Simulation summary

According to r²SCAN, Na11Zr24N36 (sodium zirconium nitride) [Cm, no. 8] has a total magnetic moment per atom of 0.0 μB/atom.